HSE06 gives orthorhombic MoIrAl (Imma) a density of states N(E) averaged over approximately E_F ± 0.2 eV of 0.555 states/eV per atom.
PET-OMat-S (machine-learned potential) gives trigonal Ca₂CdP₂ (P3m1) an elastic stiffness c44 of 35.63 GPa, a polycrystalline Poisson's ratio ν (Hill average) of 0.262, a longitudinal wave speed c_L in a polycrystal of 4.914 km s⁻¹, a transverse acoustic velocity v_T in polycrystalline form of 2.792 km s⁻¹ and a Debye temperature derived from elastic moduli of 318.2 K.
r2SCAN+SOC predicts that tetragonal Sc₂NbSi₂ (P4/mbm) has a volume per atom of 17.9 Å3/atom.
HSE06+D3(BJ) gives Bi3InSe6 (R3m) a volume per atom of 26.5 Å3/atom.
PET-OMat-S (machine-learned potential) predicts that orthorhombic BaMgS₂ (Cmcm) has a ΔH_f of -1.74 eV atom⁻¹.
OFR2 gives GeSi7C2 (R3m) a ΔH_f of 0.30 eV atom⁻¹.
PBEsol predicts that orthorhombic MgAuZn (Imma) has a volume per atom of 17.0 Å3/atom.
r2SCAN predicts that tetragonal NaLiRaSnSe₄ (I4̄) has a lowest zone-center optical phonon frequency (negative if imaginary) of 56.08 cm^-1, an average electronic part of the relative permittivity of 4.969, an orientationally averaged refractive index in the long-wavelength limit of 2.229 and a birefringence n_∥ − n_⊥ relative to the optic axis of -0.008.
PBEsol gives rhombohedral HgInPTe (R3m) ((101̄0) biaxial strain, ε = +1.5%) a volume per atom of 30.0 Å3/atom.
PBE0 predicts that monoclinic Cu₂NiSiO₄ (P2/m) (ε_[001] = +1.6%, uniaxial) has a calculated band gap E_g of 3.61 eV.
rVV10 gives monoclinic Sr₂KTl₃O₄ (Cm) a harmonic mean of the directional hole effective masses of 0.629 mₑ, a VRH shear modulus G of 16.74 GPa, a polycrystalline Young's modulus (Hill) of 43.58 GPa, a highest Γ-point phonon frequency of the simulation cell of 405.1 cm^-1, a mixing energy relative to SrTl₂O₂ and SrK₂O₂ in the R3̄m structure of -61.70 meV atom⁻¹ and a polycrystalline Poisson's ratio ν (Hill average) of 0.302.
PBEsol predicts that rhombohedral ordered Mg₀.₈Hg₀.₂S (R3m) has a lowest zone-center optical phonon frequency (negative if imaginary) of 27.18 cm^-1.